Simulation summary

Ba3CeNp2O9 [P-3m1] was studied in r2SCAN+U, where its average volume per atom equals 17.5 Å³ per atom. Within HSE06 hybrid DFT, Cs3Ca2MgCl9 [P-3m1] is found to have a computed minimum vertical gap between the valence and conduction bands of 7.00 eV and a computed E_g (with SOC) of 6.86 eV. Cr2Co3Ir3 [Amm2] was studied in r2SCAN meta-GGA, where its net magnetic moment μ equals 0.17 μB/atom. Within r2SCAN meta-GGA, Sr2PtAmO6 [P21/c] is found to have an unsigned on-site spin magnetic moment (Am, w/ SOC) of 4.34 μB and a total spin mag. moment incl. SO coupling of 4.85 μB per formula unit. Cs2LaNpSe4 [P-3m1] was studied in r2SCAN+rVV10, where its number of electrons in occupied 5p states per Cs atom equals 6.0, its occupied Cs 5p band centre relative to the VBM equals -9.68 eV, its number of electrons in occupied 5d states per La atom equals 1.7, its number of electrons in occupied 4f states per La atom equals 0.2, its occupied La 4f band centre relative to the VBM equals -2.36 eV and its number of electrons in occupied 6d states per Np atom equals 1.9. TaMn2Co3 [Cmmm] was studied in r2SCAN meta-GGA, where its bulk resistivity times mean free path along the axis where the product is largest equals 31.5 ×10⁻¹⁶ Ω m² and its spin polarization of the current equals 78 %. ZrTa2Te6 [C2/m] was studied in r2SCAN+rVV10, where its interband ε_2 at 0.5 eV equals 24, its interband ε_2 at 0.75 eV equals 21, its interband ε_2 at 1 eV equals 18, its interband ε_2 at 1.25 eV equals 11, its interband ε_2 at 1.5 eV equals 8.5 and its interband ε_2 at 2 eV equals 5.8. Cs3CrCl7 [P21/c] was studied in r2SCAN+U+rVV10, where its on-site magnetic moment m_Cr equals 2.25 μB. Within r2SCAN meta-GGA, Li2SrHfF8 [I-4] is found to have a Hf quadrupolar coupling constant C_Q (absolute value) of 149 MHz and a highest-frequency Hf NQR line of 31.9 MHz. Within HSE06 hybrid DFT, KSrHgBi [F-43m] is found to have a computed minimum vertical gap between the valence and conduction bands of 1.07 eV, a computed E_g (with SOC) of 0.60 eV and a computed spin-orbit-corrected direct band-gap energy of 0.60 eV. Sr4Au3Al [Pmm2] was studied in r2SCAN meta-GGA, where its average atomic basin volume of strontium from Bader analysis equals 22.3 Å^3, its average atomic basin volume of gold from Bader analysis equals 40.6 Å^3 and its average atomic basin volume of aluminum from Bader analysis equals 32.6 Å^3. Within r2SCAN shifted to the HSE06 gap, BiCuW2O8 [P-1] is found to have a refractive index at 14° from [001] at a wavelength of 589 nm of 2.30, a RI at 589 nm (vibration direction 13° from a) of 2.59 and a 589 nm refractive index along an indicatrix axis inclined at 33° to b of 2.78.